compound & space group & method & volume [Å³ per atom] \\
\hline
Ni₅ZrO₄(BO₃)₂ & Pnma & r2SCAN+U & 9.8 \\